{"formula": "K4GeO4", "sg": "P21/c", "xc": "r²SCAN", "44 component of the elastic stiffness tensor in Voigt notation [GPa]": 3.7, "55 component of the elastic stiffness tensor in Voigt notation [GPa]": 16.6, "66 component of the elastic stiffness tensor in Voigt notation [GPa]": 8.7, "15 component of the elastic stiffness tensor in Voigt notation [GPa]": -1.4, "25 component of the elastic stiffness tensor in Voigt notation [GPa]": -2.0, "35 component of the elastic stiffness tensor in Voigt notation [GPa]": -0.3}
{"formula": "InPd7", "sg": "Fm-3m", "xc": "r²SCAN", "B_0 [GPa]": 174}
{"formula": "BaVAsO6", "sg": "P312", "xc": "r²SCAN", "formation energy [eV atom⁻¹]": -2.31}
{"formula": "C10H18CaO5", "sg": "P-1", "xc": "r²SCAN+rVV10", "rigidity modulus [GPa]": 9.8, "modulus of elasticity [GPa]": 25.8, "Poisson ratio (ν)": 0.32, "density ρ [g/cm³]": 1.49, "K [GPa]": 12.0, "A^U": 20}
{"formula": "ZrHf2S6", "sg": "C2/m", "xc": "r²SCAN+rVV10", "average QTAIM charge of Hf [e]": 2.25, "average QTAIM charge of Zr [e]": 2.20, "average QTAIM charge of S [e]": -1.11}
{"formula": "NiCo3Sc4", "sg": "P4/mmm", "xc": "r²SCAN", "ε″ (interband, 3 eV)": 16, "ε″ (interband, 5 eV)": 9.2}
{"formula": "PuCuKTeS2", "sg": "P21/m", "xc": "r²SCAN+rVV10", "K 3p electron count per atom (filled states)": 6.0, "mean energy of the filled potassium 3p states measured from the Fermi level [eV]": -13.91, "Cu 3d electron count per atom (filled states)": 9.7, "mean energy of the filled copper 3d states measured from the Fermi level [eV]": -2.39, "Pu 6d electron count per atom (filled states)": 2.3, "Pu 5f electron count per atom (filled states)": 5.1}
{"formula": "InGdBr6", "sg": "C2", "xc": "r²SCAN+rVV10", "average volume per atom [A^3/atom]": 32.9}
{"formula": "ZnAcKS3", "sg": "P21/m", "xc": "r²SCAN+rVV10", "b-axis hole mass m_h,b [m_0]": 1.1, "valence-band hole effective mass at an angle of 8° to a [m_0]": 4.4, "m* of holes at 8° from the normal to (001) [m_0]": 5.8}
{"formula": "Mg3B7O13F boracite", "xc": "r²SCAN", "calculated VBM–CBM gap [eV]": 5.85}
{"formula": "CaCo2Mn4O12", "sg": "C2", "xc": "HSE", "calculated VBM–CBM gap [eV]": 3.34}
{"formula": "MoHgCsCl6", "sg": "P312", "xc": "r²SCAN+U+rVV10", "conduction-band effective mass parallel to the ab plane [m_0]": 1.5, "effective electron mass in the c direction [m_0]": 2.4}